Simulation summary

Within HSE06 on r²SCAN geometries, an O atom (bonded to 4 In at 2.03 to 2.28 Å) in amorphous In-Ga oxide (In:Ga = 3:1) (defect-free, quenched sample 7) (remark: such values missed their lab check; a learned potential made the glass; the sign means little, as η is near 1) is found to have a quadrupole coupling C_Q of ¹⁷O of -1.60 MHz. Within a mean-field microkinetic model on r²SCAN+rVV10//rev-vdW-DF2 (worse than guessing on published processes), the CoSi thermal ALD recipe (substrate: Co/Si-terminated CoSi(100), pulse order: Co(acac)3, SiH4, H2) (doses: 10 Pa for 2 s then 100 Pa for 10 s then 100 Pa for 10 s, with 5 s purges, acac: acetylacetonate) (remark: this model missed its lab check; the model has no sink for the precursor's carbon, so any that stays limits growth; the slab's lower magnetic state isn't used; no growth of CoSi, with solid SiC favoured; that may be false, as this functional puts deposition too far uphill) is found to have a net Co growth per cycle (300 °C) of 0.035 atoms/nm² and a net Si growth per cycle (300 °C) of 0.071 atoms/nm². the gas-phase dissociation GaCl2(NEtMe) → GaCl(NEtMe) + Cl was studied in CCSD(T)//ωB97X-D3(BJ) (remark: not checked against measurements), where its bond dissociation energy at 0 K equals 4.38 eV. Within HISS, a Ge dangling bond (backed by three Ge) with Sb in place of the Ge near the interface of GeO2 on Ge(001) (1.4 Å into the Ge from interface 2) (remark: one site in one model; one charge is only metastable; an unsure charge correction; the same calculation in HSE06 missed its lab check) is found to have a transition level above valence band of Ge (0/-2) of 1.13 eV. The reaction Nb-O + HF → Nb-F + H-O of one molecule with one Nb-O bond in amorphous Nb2O5 network (at a typical Nb–O–Nb linkage of 163°, breaking bond 2 Å, target Nb bonded to 6 O, leaving O to 2 Nb) was studied in rev-vdW-DF2 on r²SCAN+rVV10 geometries (remark: barely checked against measurements; a learned potential made the glass; other bonds change too; probably about 0.2 eV too low, to judge by coupled cluster on molecules; the search is unsure in glasses with a metal; the attacked bond doesn't fully break), where its transition-state energy (relative to the free gas and the empty glass) equals 0.29 eV. Within r2SCAN, polar orthorhombic (Pca21) HfO2 with La on 12.5% of the cation sites, Si on 6.25% of the cation sites and compensating vacancies on 3.12% of the O sites (stress-free, one quasi-random Hf26La4Si2O62 cell) (remark: not checked against measurements) is found to have a lattice constant a of 5.280 Å, a lattice constant b of 5.116 Å and a lattice constant c of 5.142 Å. EtSH adsorbed on bare β-Si3N4(10-10) (coverage 0.76 per nm², intact) was studied in r²SCAN+rVV10, where its net Bader charge on the adsorbate equals 0.09 e and its vacuum level shift on adsorption equals -1.26 eV. Within r²SCAN+rVV10, AsH3 adsorbed on the fluorinated wurtzite ZnO(10-10) surface with a surface F density of 11.9 nm⁻² (molecular adsorption, coverage 0.75 nm⁻²) (remark: the surface is metastable, as it has a lower form) is found to have a net Bader charge on the adsorbate of 0.19 e and a vacuum level shift on adsorption of -0.44 eV. CHCN* dissociation into CH* and CN* on the Al/Ru-terminated RuAl(110) surface was studied in RPBE//rev-vdW-DF2, where its activation barrier from the adsorbed reactant equals 0.51 eV. The band of the C-C stretch of CH bonded to two C and Hf (mixed with the bend of CH bonded to two C and Hf; C-C stretch of CH3 bonded to C; the highest in wavenumber of 3 such; 2 modes per cell) at the reacting site after the step O-H* + Hf(MeCp)2Me(OMe) → O-Hf(MeCp)2(OMe)* + CH4 on α-cristobalite SiO2(101) with a single-silanol density of 4.9 nm⁻² (cell area 1.6 nm²) was studied in r²SCAN+rVV10 (remark: not checked against measurements; the product may have lower forms), where its infrared intensity (per cell, field normal to the surface) equals 1.5 km/mol. the CH3CH(CH2)CH3 dissociation step Al(CH3CH(CH2)CH3)3* → Al(CH3CH(CH2)CH3)2* + CH3CH(CH2)CH3* on Al/Sc-terminated Al3Sc(111), Br precoverage 6.9 nm⁻² (surface cell area 2.03 nm²) was studied in RPBE//rev-vdW-DF2 (remark: it binds differently on the clean surface), where its energy of the transition state less that on the clean surface, both relative to the gas equals 1.62 eV. Within LAK on r²SCAN geometries, a Zn atom (neighbours O at 1.91, 1.99 and 1.99 Å; H at 1.76 Å; nearest metal In at 2.93 Å; 1.76 Å from the defect) at an O vacancy with one H 3.3 Å away (charge 0; as H on metal; the missing O was bonded to 1 In, 1 Ga and 1 Zn; the metals nearest to the vacant site are In at 1.7 Å, Zn at 2.1 Å, In at 2.2 Å, Ga at 3.4 Å and In at 3.5 Å) in amorphous In-Ga-Zn-O (In:Ga:Zn = 2:1:2) (remark: a learned potential made the glass; this form is never the stable one in HSE06) is found to have a net s spin on the atom (in its PAW sphere) of -0.003 electrons, a net p spin on the atom (in its PAW sphere) of -0.001 electrons and a net d spin on the atom (in its PAW sphere) of 0.010 electrons.